Simulation summary

Q: What does r²SCAN give for Ru$_{i}$ in luzonite Ga$_3$AlAs$_4$ (alloy with ordered site occupancies) (remark: the spin is unsure; a lower state may be missing)?
A: The unpaired electron number in the q = +2 state is 0.0, the unpaired electron number in the q = +1 state is 1, the unpaired electron number in the q = 0 state is 2, the local magnetic moment on the Ru atom in charge state +1, within its PAW sphere is 0.78 Bohr magnetons and the local magnetic moment on the Ru atom in charge state 0, within its PAW sphere is 1.50 Bohr magnetons.

Q: What does r²SCAN give for an O atom (bonded to 3 In and 1 Zn; 3.83 Å from the defect) at an O vacancy with one H 2.8 Å away (charge -1; as H on metal; the missing O was bonded to 1 In, 1 Ga and 2 Zn; the metals nearest to the vacant site are Ga at 1.5 Å, In at 1.8 Å, Zn at 2.7 Å, Zn at 2.9 Å and Zn at 3.0 Å) in amorphous In-Ga-Zn oxide (In:Ga:Zn = 3:1:2) (remark: such values missed their lab check; a learned potential made the glass; it may ionize in a larger cell; metals trap two of the electrons, and in HSE06 such forms are almost never as stable as charge +1)?
A: The electric quadrupole coupling constant C_Q of the O-17 nucleus is 3.77 MHz and the EFG asymmetry parameter η is 0.84.